Computed values

formula, symmetry, system, theory, remark, result
HfO2, Pca21, "N on O's site next to interstitial H, charge +2, at a 3-fold site of O, C1 symmetry, local vibrational mode: the 2nd highest of 4, a bend or wag of H across its bond to N", DFT (r2SCAN), -, harmonic wavenumber 1377 cm-1; harmonic wavenumber (D in place of the defect's H) 1020 cm-1; harmonic wavenumber (¹⁵N in place of ¹⁴N at the defect's N) 1375 cm-1; harmonic wavenumber (¹⁸O in place of ¹⁶O at an O 1.50 Å from the defect's N) 1374 cm-1
α-cristobalite SiO2(101) with 4.9 single silanols per nm², -, "band of the umbrella of CH3 bonded to C (mixed with the wag of CH2 bonded to C and O; 3 modes per cell) at the reacting site after the step O-H* + Hf(OEt)4 → O-Hf(OEt)3* + EtOH, 1.6 nm² cell", r²SCAN+rVV10, such values missed their lab check in r2SCAN+rVV10; the product may have lower forms, harmonic wavenumber (intensity-weighted mean) 1377 cm-1; harmonic wavenumber with D in place of H 1065 cm-1
clean (0001) surface of ruthenium, -, "band of the symmetric Ru-O stretch of O bonded to three Ru (one mode per cell) at the reacting site after the step OMe* → O* + CH3* (earlier: OMe is adsorbed alone), cell area 1.0 nm²", rev-vdW-DF2, such values missed their lab check in r2SCAN+rVV10; the product may have lower forms, harmonic wavenumber 508 cm-1
rhombohedral LaAlO3, R-3c, "N_{O}–Mg_{Al} pair, charge +4, C1 symmetry, local vibrational mode: the 2nd highest of 4 found about its light atoms, mainly a stretch of O-N", RPBE at r²SCAN's lattice, "its lab check passed, but had no case like this", harmonic wavenumber 1038 cm-1